First-principles data

Crystal	Space group	Case	Theory	Result
trigonal Cu₄In₃Sn₃	P3m1, trigonal	-	PBEsol	average DOS within approximately ±0.2 eV of the Fermi level 0.301 states/eV per atom
Co3PdNi4	C2/m	+2% biaxial strain in the (100) plane	AM05	average DOS within approximately ±0.2 eV of the Fermi level 1.232 states/eV per atom; spin polarization around the Fermi energy -74.25 %; maximum local spin moment 1.735 μ_B